Simulation summary

According to PBEsol, Nb2W4C3N3 [P3m1] (remark: without LO-TO splitting) has a top optical phonon of 729 cm⁻¹.
According to vdW-DF3-opt2, CoTe [I4/m] has a density of states within about 0.2 eV of the Fermi level of 0.817 states/eV per atom.
According to optPBE-vdW, SnGe3Si6 [Imm2] (remark: doubtful: the gap is so narrow that the bands may be inverted) has a mean electron mass of 0.27 electron masses.
According to r2SCAN, TiMnCo4 [F-43m] (remark: doubtful) has a density of states within about 0.2 eV of the Fermi level of 0.959 states/eV per atom, a spin polarisation near the Fermi level of -56.11 % and a largest spin moment on one atom of 3.730 μB.
According to PBE+U, CsMn2F5 [Imma] has a volume of 19 Å³ per atom.
According to r2SCAN, Cd2HfZrN4 [P2/m] (on the lattice of Mg2HfZrN4) (remark: doubtful) has a hole mass (harmonic mean over directions) of 0.582 m_e.
At the r2SCAN-L level, Nb2Mn3Rh [P63/mmc] (remark: doubtful: it includes the strain energy of another functional's geometry) shows an energy of formation of -0.2 eV per atom.
According to r2SCAN, Pd5Ni2Sb [I4/mmm] has a calculated band gap of 0.0 eV.
At the PET-OMat-S (machine-learned potential) level, Cu3SbTe4 [I-42m] (+3% biaxial strain in the (001) plane, other dimensions held) shows an energy relative to the unstrained cell of 16.16 meV/atom and a mean in-plane stress, positive in tension of 2.793 GPa.
According to r2SCAN, Co2Pt2Cu3 [C2/m] has a lattice constant a of 11.10 Å, a lattice constant b of 2.672 Å, a lattice constant c of 6.454 Å, a density of 12.99 g/cm³, a mean distance to the nearest neighbour of 2.554 Å and a β of the conventional cell of 111.1 °.
According to PBEsol, Pb4Bi2O [I4/mmm] has a density of states within about 0.2 eV of the Fermi level of 0.244 states/eV per atom.
According to CHGNet 0.3.0 (machine-learned potential), hexagonal Cr2N (-0.8% uniaxial strain along [0001]) has an energy relative to the unstrained cell of 0.175 meV/atom and a uniaxial stress, positive in tension of -0.682 GPa.